DFT results

Q: What does r2SCAN meta-GGA give for Y₄Ag₃Sn (I4/mmm, #139)?
A: The plasma frequency is 3.09 eV, the rms Fermi velocity ⟨v_F²⟩^(1/2) is 3.85 ×10⁵ m/s, the ρ0 × λ is 20.9 ×10⁻¹⁶ Ω m², the smallest intraband plasma frequency is 2.87 eV, the largest principal value of ωp is 3.49 eV and the resistivity scaling figure of merit ρλ for the best axis is 17.0 ×10⁻¹⁶ Ω m².

Q: What does r2SCAN meta-GGA give for Ba₂ZnGa₃Sn₄ (P4̄m2, #115)?
A: The plasma frequency is 4.80 eV, the rms Fermi velocity ⟨v_F²⟩^(1/2) is 9.50 ×10⁵ m/s, the ρ0 × λ is 23.0 ×10⁻¹⁶ Ω m², the smallest intraband plasma frequency is 1.29 eV, the largest principal value of ωp is 5.80 eV and the resistivity scaling figure of merit ρλ for the best axis is 16.2 ×10⁻¹⁶ Ω m².

Q: What does r2SCAN meta-GGA give for MgZnGa (C2/m, #12)?
A: The plasma frequency is 6.90 eV, the rms Fermi velocity ⟨v_F²⟩^(1/2) is 10.8 ×10⁵ m/s, the ρ0 × λ is 11.8 ×10⁻¹⁶ Ω m², the smallest intraband plasma frequency is 6.53 eV, the largest principal value of ωp is 7.13 eV and the resistivity scaling figure of merit ρλ for the best axis is 11.2 ×10⁻¹⁶ Ω m².

Task: estimate the r2SCAN meta-GGA result for ZrAgGa (P6̄2m, #189).
Answer: plasma frequency 2.02 eV, rms Fermi velocity ⟨v_F²⟩^(1/2) 3.24 ×10⁵ m/s, ρ0 × λ 42.4 ×10⁻¹⁶ Ω m², smallest intraband plasma frequency 1.68 eV, largest principal value of ωp 2.56 eV and resistivity scaling figure of merit ρλ for the best axis 29.5 ×10⁻¹⁶ Ω m²

Task: estimate the r2SCAN+rVV10 result for Ca2GaBiAs (P21/m).
Answer: plasma frequency 2.21 eV, rms Fermi velocity ⟨v_F²⟩^(1/2) 3.49 ×10⁵ m/s, ρ0 × λ 38.2 ×10⁻¹⁶ Ω m², smallest intraband plasma frequency 1.42 eV, largest principal value of ωp 3.02 eV and resistivity scaling figure of merit ρλ for the best axis 22.5 ×10⁻¹⁶ Ω m²

Task: estimate the r2SCAN meta-GGA result for Ti₇Cr₆ (C2/m, #12).
Answer: plasma frequency 1.35 eV, rms Fermi velocity ⟨v_F²⟩^(1/2) 1.16 ×10⁵ m/s, ρ0 × λ 33.9 ×10⁻¹⁶ Ω m², smallest intraband plasma frequency 0.90 eV, largest principal value of ωp 1.58 eV and resistivity scaling figure of merit ρλ for the best axis 26.9 ×10⁻¹⁶ Ω m²

Q: What does r2SCAN meta-GGA give for Sc₃S₄ (C2/m, #12)?
A: The plasma frequency is 2.13 eV, the rms Fermi velocity ⟨v_F²⟩^(1/2) is 3.03 ×10⁵ m/s, the ρ0 × λ is 35.3 ×10⁻¹⁶ Ω m², the smallest intraband plasma frequency is 0.94 eV, the largest principal value of ωp is 2.85 eV and the resistivity scaling figure of merit ρλ for the best axis is 19.7 ×10⁻¹⁶ Ω m².

Task: estimate the r2SCAN meta-GGA result for Sc₂AgGa₉ (P4/mmm, #123).
Answer: plasma frequency 5.57 eV, rms Fermi velocity ⟨v_F²⟩^(1/2) 7.46 ×10⁵ m/s, ρ0 × λ 12.7 ×10⁻¹⁶ Ω m², smallest intraband plasma frequency 5.08 eV, largest principal value of ωp 5.80 eV and resistivity scaling figure of merit ρλ for the best axis 12.1 ×10⁻¹⁶ Ω m²

Q: What does r2SCAN meta-GGA give for PrMg12 (I4/mmm)?
A: The plasma frequency is 4.23 eV, the rms Fermi velocity ⟨v_F²⟩^(1/2) is 7.00 ×10⁵ m/s, the ρ0 × λ is 20.8 ×10⁻¹⁶ Ω m², the smallest intraband plasma frequency is 3.50 eV, the largest principal value of ωp is 5.39 eV and the resistivity scaling figure of merit ρλ for the best axis is 13.8 ×10⁻¹⁶ Ω m².

Task: estimate the r2SCAN meta-GGA result for Mo₆GaAl (Pm3̄, #200).
Answer: plasma frequency 4.22 eV, rms Fermi velocity ⟨v_F²⟩^(1/2) 4.68 ×10⁵ m/s and ρ0 × λ 13.8 ×10⁻¹⁶ Ω m²

Q: What does r2SCAN meta-GGA give for BaSrMg₂ (P4/mmm, #123)?
A: The plasma frequency is 3.69 eV, the rms Fermi velocity ⟨v_F²⟩^(1/2) is 4.83 ×10⁵ m/s, the ρ0 × λ is 18.9 ×10⁻¹⁶ Ω m², the smallest intraband plasma frequency is 3.63 eV, the largest principal value of ωp is 3.82 eV and the resistivity scaling figure of merit ρλ for the best axis is 17.8 ×10⁻¹⁶ Ω m².

Task: estimate the r2SCAN meta-GGA result for La₅Sn₂ (C2/c, #15).
Answer: plasma frequency 1.74 eV, rms Fermi velocity ⟨v_F²⟩^(1/2) 1.93 ×10⁵ m/s, ρ0 × λ 33.8 ×10⁻¹⁶ Ω m², smallest intraband plasma frequency 1.63 eV, largest principal value of ωp 1.83 eV and resistivity scaling figure of merit ρλ for the best axis 30.9 ×10⁻¹⁶ Ω m²

Q: What does r2SCAN+rVV10 give for C₂₀H₈NiS₁₂ (P1̄, #2)?
A: The plasma frequency is 0.42 eV, the rms Fermi velocity ⟨v_F²⟩^(1/2) is 1.51 ×10⁵ m/s, the ρ0 × λ is 473 ×10⁻¹⁶ Ω m², the smallest intraband plasma frequency is 0.07 eV, the largest principal value of ωp is 0.70 eV and the resistivity scaling figure of merit ρλ for the best axis is 186 ×10⁻¹⁶ Ω m².

Q: What does r2SCAN meta-GGA give for K3NaOs2O9 (P63/mmc)?
A: The plasma frequency is 0.37 eV, the rms Fermi velocity ⟨v_F²⟩^(1/2) is 0.96 ×10⁵ m/s, the ρ0 × λ is 383 ×10⁻¹⁶ Ω m², the smallest intraband plasma frequency is 0.24 eV, the largest principal value of ωp is 0.54 eV and the resistivity scaling figure of merit ρλ for the best axis is 204 ×10⁻¹⁶ Ω m².

Q: What does r2SCAN+rVV10 give for La₆Ge₂SbTe₃ (C2/m, #12)?
A: The plasma frequency is 2.57 eV, the rms Fermi velocity ⟨v_F²⟩^(1/2) is 6.04 ×10⁵ m/s, the ρ0 × λ is 46.3 ×10⁻¹⁶ Ω m², the smallest intraband plasma frequency is 2.21 eV, the largest principal value of ωp is 2.84 eV and the resistivity scaling figure of merit ρλ for the best axis is 39.3 ×10⁻¹⁶ Ω m².

Task: estimate the r2SCAN meta-GGA result for PrZn₃ (Pnma, #62).
Answer: plasma frequency 3.14 eV, rms Fermi velocity ⟨v_F²⟩^(1/2) 3.38 ×10⁵ m/s, ρ0 × λ 18.8 ×10⁻¹⁶ Ω m², smallest intraband plasma frequency 3.01 eV, largest principal value of ωp 3.25 eV and resistivity scaling figure of merit ρλ for the best axis 18.1 ×10⁻¹⁶ Ω m²